Simulation summary

formula	system	method	remark	result
N-doped ZnSe (F-43m, 6.9×10²⁰ cm⁻³, 3.12% of Se sites substituted)	periodic array of neutral dopants, at the undoped r2SCAN lattice, no spin-orbit coupling	HSE06 on r2SCAN geometries	this method missed its lab check	absorption-edge blueshift 0.117 eV; free-hole optical mass m_opt 0.695 m0; unscreened Drude plasma energy 1.17 eV
InP (F-43m) with Ca on 3.12% of the In sites (6.1×10²⁰ cm⁻³)	periodic array of neutral dopants, at the undoped r2SCAN+rVV10 lattice, no spin-orbit coupling	r2SCAN	the same calculation in HSE06 missed its lab check	absorption-edge blueshift 0.353 eV; free-hole optical mass m_opt 0.619 m0; unscreened Drude plasma energy 1.17 eV
rutile GeO2 (P42/mnm) doped with Cl on 1.04% of the O sites (7.5×10²⁰ cm⁻³)	periodic array of neutral dopants, at the undoped r2SCAN lattice, no spin-orbit coupling	LAK on r2SCAN geometries	the same calculation in HSE06 missed its lab check	optical band gap widening of the undoped host with the same number of electrons in the rigid-band model 1.024 eV; optical effective mass for the same electron doping modeled by a rigid Fermi-level shift in the undoped host 0.415 m0; rigid-band unscreened plasma energy of the pristine host at equal electron density 1.57 eV
Ge (Fd-3m) with Zn on 0.781% of the Ge sites (3.4×10²⁰ cm⁻³)	periodic array of neutral dopants, at the undoped r2SCAN lattice, no spin-orbit coupling, conduction band edge taken at L	r2SCAN	the same calculation in HSE06 missed its lab check	shift of the absorption edge to higher energy in the dopant-free host with the same number of holes in jellium 0.634 eV; Drude effective mass of the pure host with as many valence-band holes on a homogeneous negative background 0.288 m0; unscreened plasmon energy of the undoped host at matched hole density in a homogeneous neutralizing background 1.81 eV
Ge (Fd-3m) with Mg on 3.12% of the Ge sites (1.4×10²¹ cm⁻³)	periodic array of neutral dopants, at the undoped r2SCAN lattice, no spin-orbit coupling, conduction band edge taken at L	r2SCAN	the same calculation in HSE06 missed its lab check	Moss–Burstein shift from rigid-band doping of the pure host to the same hole concentration 1.310 eV; optical hole mass with E_F shifted rigidly in the undoped host bands to give the same hole count 0.359 m0; unscreened intraband plasma energy ħω_p of the dopant-free host with the Fermi level rigidly shifted to the same hole density 3.24 eV
Li-doped ZnSe (F-43m, 6.9×10²⁰ cm⁻³, 3.12% of Zn sites substituted)	periodic array of neutral dopants, at the undoped r2SCAN lattice, no spin-orbit coupling	r2SCAN	the same calculation in HSE06 missed its lab check	absorption-edge blueshift 0.326 eV; free-hole optical mass m_opt 0.719 m0; unscreened Drude plasma energy 1.15 eV
Na-doped CdTe (F-43m, 9.0×10²⁰ cm⁻³, 6.25% of Cd sites substituted)	periodic array of neutral dopants, at the undoped r2SCAN+rVV10 lattice, no spin-orbit coupling	HSE06 on r2SCAN geometries	this method missed its lab check	Moss–Burstein shift from rigid-band doping of the pure host to the same hole concentration 0.392 eV; optical hole mass with E_F shifted rigidly in the undoped host bands to give the same hole count 0.616 m0; unscreened intraband plasma energy ħω_p of the dopant-free host with the Fermi level rigidly shifted to the same hole density 1.42 eV
2H-CdS (P6₃mc) doped with I at 6.25% of the S sites (1.2×10²¹ I per cm³)	periodic array of neutral dopants, at the undoped r2SCAN+rVV10 lattice, no spin-orbit coupling	LAK on r2SCAN geometries	the same calculation in HSE06 missed its lab check	optical band gap widening of the undoped host with the same number of electrons in the rigid-band model 1.521 eV; optical effective mass for the same electron doping modeled by a rigid Fermi-level shift in the undoped host 0.508 m0; rigid-band unscreened plasma energy of the pristine host at equal electron density 1.84 eV